r²SCAN+U predicts that orthorhombic KVCl3 (Pnma) has a magnetic moment of 0.00 μB/atom.
r2SCAN gives tetragonal PtHgGa (P4/nmm) a formation energy of -0.37 eV atom⁻¹.
r²SCAN+U gives LiMn2O2(PO4) (P-1) a highest magnetic moment on any atom of 3.26 μB and an E(lowest non-FM order) − E(FM) of -54.6 meV per magnetic atom.
HSE06 gives Y3AgSiS7 (P63) a formation energy of -1.65 eV atom⁻¹.
r²SCAN+rVV10 predicts that rhombohedral CsTlY2Te4 (R-3m) has a volume per atom of 36.4 Å³ per atom.
HSE06 predicts that Li2SiF6 (P312) has a formation energy of -3.26 eV atom⁻¹. In experiments on Li2SiF6 (P321), the formation enthalpy is -3.317 eV/atom (298.15 K).
r2SCAN predicts that tetragonal Li2GdAu4 (I4/mmm) (element: Li) has a binding energy of the most weakly bound Li atom of 1.12 eV, a deintercalation potential of the least strongly bound Li atom of 1.12 V, an effective volume of the most weakly bound Li atom of 1.3 Å^3 and a change in total magnetic moment of the cell on removing one Li atom of -0.01 μB.
r2SCAN predicts that tetragonal KRh4Zn2P2 (I4/mmm) has a volume per atom of 17.0 Å³ per atom.
PBE predicts that UB9 (R-3m) has a formation energy of -0.27 eV atom⁻¹.
r2SCAN gives cubic K2CuCrF6 (Fm-3m) a volumetric mass density of 3.77 g/cm^3, an energy above the convex hull of competing phases of 45 meV/atom and a cohesive energy Ec of 4.19 eV atom⁻¹.
r2SCAN gives LiAuSn (F-43m) a volumetric mass density of 8.46 g/cm^3, an energy above the convex hull of competing phases of 13 meV/atom, a cohesive energy Ec of 3.17 eV atom⁻¹ and a total density of states (TDOS) at EF of 0.40 per eV per atom.
r²SCANh gives BaCuSeF (P4/nmm) a volume per atom of 20.4 Å³ per atom.